First-principles data

Crystal	Space group	System	Method	Remark	Spectral width of the emission at room temperature (h⁺ capture, initial q = 0) [eV]
tetragonal ordered In0.5Al0.5P	No. 115	point defect Ge_{In}	HSE06 hybrid DFT	a lower state may be missing; this method missed its lab check on levels	0.28